Calculated properties

O (No. 136)
functional: r²SCAN+D3(BJ)
remark: doubtful
lattice constant a: 4.558 Å
lattice constant c: 3.457 Å
mean distance to the nearest neighbour: 1.206 Å

Nb2S3Se (No. 8)
functional: r²SCAN+D3(BJ)
formation energy: -1.21 eV per atom

I4KRb3 (No. 65)
functional: DFT-r2SCAN
lattice constant a: 10.37 Å
lattice constant b: 14.65 Å
lattice constant c: 5.179 Å
density: 3.391 g/cm³
mean distance to the nearest neighbour: 3.635 Å
mean distance from Rb to its 6 nearest neighbours: 3.683 Å

CsErS2 (R-3m), +2.4% biaxial strain in the (0001) plane, other dimensions held
functional: DFT-HSE06
net magnetic moment: 0.75 μB per atom

AsBiSe (No. 12)
functional: r²SCAN+rVV10
calculated band gap: 0.00 eV

AgNb5 (No. 65), -1.5% axial strain in the [100] direction
functional: DFT-r2SCAN
density of states within about 0.2 eV of the Fermi level: 0.936 states/eV per atom
energy relative to the unstrained cell: 1.723 meV/atom
uniaxial stress, positive in tension: -2.018 GPa

BiC2InY6 (No. 225)
functional: SCAN
density of states within about 0.4 eV of the Fermi level: 0.439 states/eV per atom

S4SnZn2 (No. 121)
functional: SG4
mean electron effective mass: 0.23 electron masses

Fe5Ga (No. 65), under biaxial strain of +0.8% in the (001) plane
functional: DFT-PBEsol
density of states within about 0.2 eV of the Fermi level: 0.898 states/eV per atom
spin polarisation near the Fermi level: -12.32 %
largest spin moment on one atom: 2.344 μB
energy relative to the unstrained cell: 0.760 meV/atom
mean in-plane stress, positive in tension: 1.106 GPa

YGaSi2 (P4/mmm)
functional: PBEsol+SOC
remark: doubtful
mean Fermi velocity: 7.299 10⁵ m/s

CdMgO4Zn2 (No. 119)
functional: DFT-HSE06
calculated band gap: 1.81 eV

HRhSe2 (No. 31), at the lattice parameters of HRhS2
functional: HSE06+D3(BJ)
remark: without LO-TO splitting
highest zone-center phonon frequency: 2347 cm⁻¹

CdHg2In3Sb3Se3 (No. 8)
functional: DFT-PBEsol
lowest optical phonon at the zone centre (negative if imaginary): 23.49 cm⁻¹

AlCaGa2Zn (No. 119), under biaxial strain of +1.5% in the (001) plane
functional: BEEF-vdW
volume: 20.5 Å³ per atom

PbCdSn2Sb4 (I-4), +1.6% biaxial strain in the (001) plane
functional: DFT-r2SCAN
volume: 38.2 Å³ per atom

CdHgC4N4S4 (I-4)
functional: DFT-PBEsol
volume: 21.4 Å³ per atom